Calculated properties

We ran DFT (r2SCAN) on a self-trapped electron in BeCdS2 [I-42d] (remark: no self-trapped carrier was found) and found that its trapping energy is 0.00 eV.
We ran DFT (r2SCAN) on a self-trapped electron in ZnAsF5 [C2/c] and found that its trapping energy is 2.05 eV, its level below conduction band is 4.38 eV, its distortion energy is 2.33 eV and its hopping barrier is 0.24 eV.
When a self-trapped hole in MgK2H4 [I4/mmm] is calculated with DFT (r2SCAN), the trapping energy is 0.43 eV, the level above valence band is 3.39 eV and the distortion energy is 2.96 eV.
We ran r²SCAN+rVV10 on a self-trapped hole in Ga2InAs3 [Cc] (remark: no self-trapped carrier was found) and found that its trapping energy is 0.00 eV.
When a self-trapped electron in BiI3 [P-31m] is calculated with r²SCAN+rVV10, the trapping energy is 0.20 eV, the level below conduction band is 0.90 eV, the distortion energy is 0.70 eV and the hopping barrier is 0.11 eV.
We ran r²SCAN+rVV10 on a self-trapped electron in sulvanite-type VCu3Te4 [P-43m] (remark: no self-trapped carrier was found) and found that its trapping energy is 0.00 eV.
We ran r²SCAN+rVV10 on a self-trapped hole in ordered Sb2Se1.5S1.5 [Pmc2_1] (remark: no self-trapped carrier was found) and found that its trapping energy is 0.00 eV.
When a self-trapped hole in In2CaO4 [Fd-3m] is calculated with DFT (r2SCAN), the trapping energy is 0.28 eV, the level above valence band is 1.11 eV and the distortion energy is 0.83 eV.
When a self-trapped electron in Ba2CaAl2P4 [C2/m] is calculated with r²SCAN+rVV10 (remark: no self-trapped carrier was found), the trapping energy is 0.00 eV.
We ran DFT (r2SCAN) on a self-trapped electron in HfInCuS4 [Imma] (remark: no self-trapped carrier was found) and found that its trapping energy is 0.00 eV.
When a self-trapped electron in cubic Mg2Ge is calculated with DFT (r2SCAN) (remark: no self-trapped carrier was found), the trapping energy is 0.00 eV.
When a self-trapped hole in AuKSe [Cmcm] is calculated with r²SCAN+rVV10 (remark: no self-trapped carrier was found), the trapping energy is 0.00 eV.
When a self-trapped hole in CaGe4O9 [C2] is calculated with DFT (r2SCAN), the trapping energy is 1.00 eV, the level above valence band is 2.45 eV, the distortion energy is 1.45 eV and the hopping barrier is 0.11 eV.
We ran DFT (r2SCAN) on a self-trapped hole in cubic Mg3P2 (remark: no self-trapped carrier was found) and found that its trapping energy is 0.00 eV.
When a self-trapped electron in BaBi2B4O10 [P21/c] is calculated with DFT (r2SCAN), the trapping energy is 0.56 eV, the level below conduction band is 1.79 eV, the distortion energy is 1.23 eV and the hopping barrier is 0.41 eV.
We ran DFT (r2SCAN) on a self-trapped electron in Y2C3O9 [I2_13] and found that its trapping energy is 1.74 eV, its level below conduction band is 4.53 eV, its distortion energy is 2.79 eV and its hopping barrier is 1.12 eV.
When a self-trapped hole in Tb3ONSe2 [C2/m] is calculated with DFT (r2SCAN) (remark: no self-trapped carrier was found), the trapping energy is 0.00 eV.
When a self-trapped hole in Tb3Cu3Sb4 [I-43d] is calculated with DFT (r2SCAN) (remark: no self-trapped carrier was found), the trapping energy is 0.00 eV.
We ran DFT (r2SCAN) on a self-trapped electron in Hg2AsO4F [C2/c] (remark: no self-trapped carrier was found) and found that its trapping energy is 0.00 eV.
When a self-trapped hole in CsAsSe2 [Pbca] is calculated with r²SCAN+rVV10 (remark: no self-trapped carrier was found), the trapping energy is 0.00 eV.
When a self-trapped hole in MgO is calculated with DFT (r2SCAN), the trapping energy is 0.33 eV, the level above valence band is 1.12 eV and the distortion energy is 0.79 eV.
We ran DFT (r2SCAN) on a self-trapped electron in NdPS [Pnma] (remark: no self-trapped carrier was found) and found that its trapping energy is 0.00 eV.
We ran DFT (r2SCAN) on a self-trapped electron in HfCu2Te2Se [C2/m] (remark: no self-trapped carrier was found) and found that its trapping energy is 0.00 eV.
When a self-trapped hole in Ag10Si3S11 [P-1] is calculated with DFT (r2SCAN) (remark: no self-trapped carrier was found), the trapping energy is 0.00 eV.